NpSi2 (C2/c), (010) in-plane biaxial strain of +3% by PBEsol+SOC → magnetization M 0.00 μB per atom
BaZnInGa2 (Imm2) by HSE06 → average volume per atom 24.1 A^3/atom
C7H8Se (P21), at 2 GPa by r2SCAN+D3(BJ) → b 4.673 Å, lattice constant c 11.95 Å, ρ_calc 1.920 g cm⁻³, mean nearest-neighbour (NN) spacing 1.151 Å, shortest bond length from H to its first coordination sphere 1.078 Å, maximum distance from H to its first-shell neighbors 1.477 Å
Mg2NaAlSe4 (I-42m), in the Mg2AgAlSe4 lattice by MACE-MPA-0+D3(BJ) (machine-learned potential) → bulk modulus B0 52 GPa